First-principles data

Compound	Space group	System	Functional	Number of unpaired electrons in the +1 charge state	Number of unpaired electrons in the 0 charge state	Number of unpaired electrons in the -1 charge state
Ba6Te3SeS2	C2/m, monoclinic	N_Te, on the 4g position, fractional coordinates 0, 0.34, 0	r²SCAN+rVV10 with HSE06 band edges	2	1	0.00
feldspar-type SrGa2Si2O8	-	La_Sr	r²SCAN with HSE06 band edges	0.00	1	0.00